Computed values

With LAK on r2SCAN geometries, we obtain for a Zn atom (bonded to 4 O at 1.94 to 2.07 Å) in non-crystalline In–Ga–Zn oxide with [In]:[Ga]:[Zn] = 2:1:1 (quenched structure 5, no defects) (remark: such values missed their lab check; a learned potential made the glass) a zinc-67 quadrupolar coupling C_Q of 18.9 MHz.
Calculations on a Zn atom (bonded to 3 O at 1.91 to 1.95 Å) in amorphous InGaZnO4 of low density (4.75 g/cm³) (defect-free, quenched sample 8) with r2SCAN (remark: such values missed their lab check; a learned potential made the glass) yield a zinc-67 quadrupolar coupling C_Q of 45.3 MHz and an electric-field-gradient (EFG) asymmetry η of 0.20.
With LAK on r2SCAN geometries, we obtain for a Zn atom (bonded to 4 O; 3.25 Å from the defect) at an O vacancy holding two H (charge 0; as two H on metals; the missing O was bonded to 1 In and 3 Zn; nearest metals Zn at 2.1 Å, Zn at 2.1 Å, Zn at 2.3 Å, In at 2.3 Å and Zn at 3.2 Å) in amorphous indium zinc oxide with an atomic In:Zn ratio of 1:3 (remark: such values missed their lab check; a learned potential made the glass) a zinc-67 quadrupolar coupling C_Q of 17.4 MHz.
Calculations on a Zn atom (bonded to 5 O; 3.50 Å from the defect) at interstitial H (charge +1; as a hydroxyl; nearest metals Ga at 2.4 Å, Zn at 2.4 Å, Ga at 2.6 Å, In at 2.9 Å and Ga at 3.1 Å) in non-crystalline In–Ga–Zn oxide with [In]:[Ga]:[Zn] = 1:3:6 with LAK on r2SCAN geometries (remark: such values missed their lab check; a learned potential made the glass) yield a zinc-67 quadrupolar coupling C_Q of -27.2 MHz.